Simulation summary

compound & functional & remark & reaction energy for dissociation at 0 K [eV] \\
\hline
gas-phase dissociation TaMe5⁺ (rearranged) → TaMe4 + CH3⁺ & ωB97M-V//ωB97X-D3(BJ) & not checked against measurements; a structure keeps a stray imaginary mode & 4.45 \\